First-principles data

RPBE//rev-vdW-DF2 predicts that Cp/Ru(10-15) (1.69 nm² cell) (remark: not checked against measurements) has a mean formation energy per adsorbate (4.1 per nm², against CH4(g) and H2(g)) of 6.47 eV.